Computed values

At the r2SCAN+rVV10 level, orthorhombic Ba2PdS3 (Immm) shows an interband imaginary permittivity ε″ at 3 eV of 3.5 and an interband imaginary permittivity ε″ at 5 eV of 3.2.